First-principles data

Task: estimate the PBEsol result for the band of the rock of CH3 bonded to Si (mixed with the antisymmetric Si-C stretch of CH3 bonded to Si; motion of the slab's own bonds; the 3rd highest in wavenumber of 3 such; 9 modes per cell) on α-cristobalite SiO2(101) with 2.4 OSiMe3 and 2.4 OH per nm² (1.6 nm² cell) (remark: not checked against measurements; one of several forms of this termination; less sure, as it couples to atoms that were held; rough, from few k-points).
Answer: infrared intensity (per cell, summed over both in-plane directions) 890 km/mol